Pt(CH3) adsorbed on Si-terminated PtSi(011) (axes b < a < c) was studied in optB88-vdW//rev-vdW-DF2 (remark: the same calculation in rev-vdW-DF2 missed its lab check), where its ΔEf (vs. Pt(s), CH4(g), H2(g)) equals 0.44 eV.

Within a mean-field microkinetic model on r2SCAN+rVV10//rev-vdW-DF2 (worse than guessing on published processes), non-plasma ALD of ruthenium on (0001)-oriented ruthenium with N2O dosed after each Ru(C6H6)(tmm) pulse (doses: 10 Pa for 2 s then 100 Pa for 10 s, with 5 s purges, tmm: trimethylenemethane) (remark: this model missed its lab check; the model has no sink for the precursor's carbon, so any that stays limits growth) is found to have a low-temperature edge of the ALD window for temperatures scanned from 50 to 400 °C of 350 °C.

Within RPBE//r2SCAN+rVV10, the etch step (*O)2Si(OH)2 + H2O(g) + H2O(g) → (*O)Si(OH)3 + *OH + H2O(g) (H2O breaking the Si-O back bond, with a second H2O as the proton's relay) on OH-terminated a-SiO2, 4.1 OH/nm² (four-coordinate silicon site, initial bond distances to oxygen 1.60, 1.63, 1.64 and 1.64 Å, 1.45 nm² cell) (remark: r2SCAN+rVV10 missed its lab check on barriers; a higher saddle may lie on the way; one patch of a glass that a learned potential made; one site of one small amorphous model; the surface is metastable, as it has a lower form) is found to have an Ea from the adsorbed state of 1.58 eV and an energy of the transition state relative to the isolated reactants of 0.92 eV.

Within PBEsol, the band of the symmetric Si-C stretch of CH3 bonded to Si (one mode per cell) at the reacting site after the step Si-H* + SiMe3(NMe2) → Si-SiMe3* + HNMe2 on H-terminated Si(100)-(2×1) (one H per dimer atom) (cell covering 1.2 square nanometres) (remark: the product may have lower forms) is found to have an average bond length for the stretching mode of 1.877 Å.

Within LAK on r2SCAN geometries, an In atom (bonded to 6 O; 3.83 Å from the defect) at an O vacancy holding one H (charge +1; as H on metal; the missing O was bonded to 1 In, 1 Ga and 2 Zn; nearest metals Ga at 1.9 Å, Zn at 2.0 Å, In at 2.1 Å, Zn at 2.6 Å and Ga at 3.5 Å) in a-InGaZnO4 cooled at a rate of 270 × 10¹² K/s (remark: such values missed their lab check, which had only other elements; a learned potential made the glass) is found to have a QCC C_Q for In-115 of -217 MHz.

Within a mean-field microkinetic model on rev-vdW-DF2 (worse than guessing on published processes), thermal ALD of RhSi on Si-terminated MnP-type RhSi(011) (axes b < a < c) from Rh(acac)3, then SiHCl3, then H2 (doses: 10 Pa for 2 s then 100 Pa for 10 s then 100 Pa for 10 s, with 5 s purges, acac: acetylacetonate) (remark: this model missed its lab check; growth from the precursor alone may be false; the model has no sink for the precursor's carbon, so any that stays limits growth; some by-products' volatility is assumed; self-limited growth, with solid SiO2 favoured) is found to have a net number of Rh atoms deposited per unit area per cycle at 300 °C of 0.65 atoms/nm² and a net number of Si atoms deposited per unit area per cycle at 300 °C of 0.63 atoms/nm².

Within ωB97M-V//ωB97X-D3(BJ), the gas-phase dissociation CF2ClCF2Cl⁻ (much stretched) → CF2ClCFCl + F⁻ (parent molecule: 1,2-dichlorotetrafluoroethane) (remark: not checked against measurements) is found to have a dissociation energy at 0 K of 2.34 eV.

Within RPBE on rescaled r2SCAN geometries, a free-standing (100) slab, 0.45 nm thick, of cubic AlRh (#221) (3 atomic planes, both outermost planes Al, [011] transport at 300 K) (remark: not checked against measurements; the relaxation wasn't fully converged; functionals differ widely on its moments) is found to have a G_ball/W (ΔEF = -0.2 eV) of 4.81 G₀/nm, a G_ball/W (ΔEF = -0.1 eV) of 5.63 G₀/nm, a G_ball/W (ΔEF = +0.1 eV) of 6.63 G₀/nm and a G_ball/W (ΔEF = +0.2 eV) of 7.34 G₀/nm.

Within LAK on r2SCAN geometries, an O atom (bonded to 4 In; 2.67 Å from the defect) at an O vacancy holding two H (charge +2; as one H on metal and a hydroxyl; the missing O was bonded to 4 In; nearest metals In at 2.0 Å, In at 2.1 Å, In at 2.7 Å, In at 2.8 Å and In at 3.8 Å) in In2O3 with an amorphous structure (remark: such values missed their lab check; a learned potential made the glass) is found to have a ¹⁷O quadrupolar coupling constant C_Q of -2.23 MHz.

A C-for-N substitution next to a Ge-for-Si substitution in beta-Si3N4 (charge 0, spin 1/2, on the N site with 3 Si at a mean 1.73 Å, about Cs symmetry, nucleus: N with 3 Si at 1.73 Å, 2.85 Å from the atom with the most spin, mean of 2 alike) was studied in HSE06, where its smallest-magnitude principal value of the ¹⁴N hyperfine tensor equals 1.61 MHz, its ¹⁴N HFC principal value Aii (second largest in magnitude) equals 1.65 MHz, its principal ¹⁴N hyperfine coupling constant of largest magnitude equals 4.47 MHz and its core spin-polarisation contribution to the ¹⁴N Fermi contact term equals -0.72 MHz.

the surface reaction CCCCC_ads → CCC_ads + C2_ads on Mo3Si(110), Si termination was studied in optB88-vdW//rev-vdW-DF2 (remark: not checked against measurements), where its ΔE_rxn (species adsorbed separately) equals 0.46 eV.

Within LAK on r2SCAN geometries, a Ga atom (bonded to 4 O at 1.79 to 1.87 Å) (the higher in coupling of 2 such) in amorphous phase of In-Ga-Zn-O with 2:1:2 cation stoichiometry (sample 4, generated by quenching, no defect introduced) (remark: such values missed their lab check; a learned potential made the glass) is found to have a nuclear quadrupole coupling constant C_Q of ⁷¹Ga of -13.3 MHz.